Simulation summary

Task: estimate the GGA-PBEsol result for BaSrSc2Se6 (Cm).
Answer: hole mass (harmonic mean over directions) 0.666 m_e, shear modulus (Hill average) 14.50 GPa, Young's modulus (Hill average) 37.52 GPa, Poisson's ratio (Hill average) 0.294 and longitudinal speed of sound in a polycrystal 3.262 km/s

Task: estimate the GLLB-SC result for Sr3BiBr3 (Pm-3m).
Answer: hole mass (harmonic mean over directions) 0.406 m_e

Task: estimate the DFT-LDA result for ordered AlP0.25As0.75 (Pmm2) (remark: doubtful).
Answer: hole mass (harmonic mean over directions) 0.282 m_e

Q: What does DFT-LDA give for ordered ZnSn0.5Si0.5AsP (P1)?
A: The hole mass (harmonic mean over directions) is 0.196 m_e.

Q: What does r²SCAN give for MgCdZn5Se7 (R3m)?
A: The hole mass (harmonic mean over directions) is 0.455 m_e.

Q: What does GGA-PBEsol give for CsNaS (P-6m2)?
A: The hole mass (harmonic mean over directions) is 0.729 m_e, the shear modulus (Hill average) is 10.16 GPa, the Young's modulus (Hill average) is 26.21 GPa, the elastic constant C11 is 43.95 GPa and the elastic constant C12 is 23.42 GPa.

Task: estimate the WC result for K3PbSe3 (C2/m) (remark: doubtful).
Answer: hole mass (harmonic mean over directions) 0.486 m_e

Q: What does mBEEF give for AgInSiTe4 (I-4)?
A: The hole mass (harmonic mean over directions) is 0.394 m_e.

Q: What does r2SCAN+rVV10 give for AlSiTe (R-3m)?
A: The hole mass (harmonic mean over directions) is 0.348 m_e.

Q: What does EV93 give for ordered Mg0.625Hg0.375S (P3m1)?
A: The hole mass (harmonic mean over directions) is 0.514 m_e.

Q: What does r²SCAN give for ordered Mg0.5Cd0.5PtO3 (R3)?
A: The hole mass (harmonic mean over directions) is 2.032 m_e.

Q: What does r2SCAN+rVV10 give for CaSnI4 (C2/m)?
A: The hole mass (harmonic mean over directions) is 0.644 m_e.

Q: What does BLYP give for CsRbAu2H6 (I-4m2)?
A: The hole mass (harmonic mean over directions) is 0.695 m_e and the energy of mixing from CsAuH3 and RbAuH3 in the I4/mmm structure is 3.555 meV/atom.

Q: What does AM05+U+SOC give for NiC2N2SeS (Cm) (remark: doubtful)?
A: The hole mass (harmonic mean over directions) is 0.802 m_e.

Task: estimate the r²SCAN result for Zn3SSeTe (Imm2).
Answer: hole mass (harmonic mean over directions) 0.293 m_e

Task: estimate the optPBE-vdW result for HgGa2SeTe3 (P1).
Answer: hole mass (harmonic mean over directions) 0.177 m_e

Task: estimate the r²SCAN result for Ba2ZnTe2F2 (P-4m2).
Answer: hole mass (harmonic mean over directions) 0.724 m_e

Q: What does GGA-PBEsol give for GaAl2N3 (I-4m2) (biaxially strained by -3% in the (001) plane, cell otherwise fixed) (remark: doubtful)?
A: The hole mass (harmonic mean over directions) is 0.608 m_e.

Q: What does GGA-PBEsol give for YScGa2O4Se2 (I4mm)?
A: The hole mass (harmonic mean over directions) is 0.693 m_e, the shear modulus (Hill average) is 49.98 GPa, the Young's modulus (Hill average) is 130.2 GPa, the highest zone-centre vibration of the computed cell is 633.7 cm⁻¹, the energy of mixing from YGaO2Se and ScGaO2Se in the P4mm structure is 0.445 meV/atom and the Poisson's ratio (Hill average) is 0.303.

Q: What does r²SCAN give for BeMg3Te2S2 (Cm)?
A: The hole mass (harmonic mean over directions) is 0.617 m_e, the highest zone-centre vibration of the computed cell is 467.0 cm⁻¹ and the energy of mixing from BeMg3Te4 and BeMg3S4 in the Cm structure is 67.52 meV/atom.

Task: estimate the HSE result for Ga5AlN6 (Cmmm) (remark: doubtful).
Answer: hole mass (harmonic mean over directions) 0.604 m_e

Q: What does r²SCAN give for TiSi4C5 (Imm2) (remark: doubtful)?
A: The hole mass (harmonic mean over directions) is 0.897 m_e.

Task: estimate the r2SCAN+D3(BJ) result for ordered In0.6Ga0.4As0.8P0.2 (Cm).
Answer: hole mass (harmonic mean over directions) 0.091 m_e and energy of mixing from Ga5As4P and In5As4P in the Imm2 structure 19.99 meV/atom

Task: estimate the SCAN+rVV10 result for ScGa3O6 (P-6m2).
Answer: hole mass (harmonic mean over directions) 0.664 m_e

Q: What does r²SCAN give for KYIn2I6 (R3)?
A: The hole mass (harmonic mean over directions) is 0.986 m_e and the highest zone-centre vibration of the computed cell is 152.6 cm⁻¹.

Task: estimate the GGA-PBEsol result for ordered AlP0.25As0.5Sb0.25 (Pmm2).
Answer: hole mass (harmonic mean over directions) 0.344 m_e, shear modulus (Hill average) 37.55 GPa, Young's modulus (Hill average) 95.48 GPa, Poisson's ratio (Hill average) 0.272 and Vickers hardness (empirical estimate) 5.670 GPa

Task: estimate the TASK result for La2S2Se (Immm).
Answer: hole mass (harmonic mean over directions) 0.718 m_e

Task: estimate the GGA-PBEsol result for BeMgCd2Te2Se2 (Cmm2).
Answer: hole mass (harmonic mean over directions) 0.294 m_e, shear modulus (Hill average) 18.42 GPa, Young's modulus (Hill average) 49.10 GPa, highest zone-centre vibration of the computed cell 431.1 cm⁻¹, energy of mixing from BeMgCd2Te4 and BeMgCd2Se4 in the P-42m structure 18.17 meV/atom and Poisson's ratio (Hill average) 0.333

Q: What does TASK give for CaIn2TiO6 (R3) (remark: doubtful)?
A: The hole mass (harmonic mean over directions) is 4.242 m_e.

Q: What does r²SCAN give for SiSbTe3 (R-3)?
A: The hole mass (harmonic mean over directions) is 0.691 m_e.

Task: estimate the MS-PBEl result for TlAlPAs (R3m) (remark: doubtful: the gap is so narrow that the bands may be inverted).
Answer: hole mass (harmonic mean over directions) 0.059 m_e

Q: What does r²SCAN give for CdMgZnS3 (Cc)?
A: The hole mass (harmonic mean over directions) is 0.496 m_e, the highest zone-centre vibration of the computed cell is 349.1 cm⁻¹ and the energy of mixing from CdZn2S3 and CdMg2S3 in the Cc structure is 3.561 meV/atom.